Calculated properties

Within HISS + transition-state theory with a kT/h prefactor, a Si-centred dangling bond with mixed Si₂Ge back-bonding near SiO₂ on Si-strained Si₀.₅Ge₀.₅(001) (0.8 Å into the Si0.5Ge0.5 from interface 2, total charge 0, reaction: Si• + HCl → Si-Cl + H) (remark: one path at one site in one model; a route with other bond changes is lower; the released atom ends up bonded, not free; not checked against measurements) is found to have a log10(k_forward [s⁻¹]), ZPE included, at 125 °C of 6.3, a log10(k_forward [s⁻¹]), ZPE included, at 400 °C of 9.2, a base-10 logarithm of the reverse rate constant (s⁻¹) including zero-point energy at 125 °C of -6.0 and a base-10 logarithm of the reverse rate constant (s⁻¹) including zero-point energy at 400 °C of 1.9.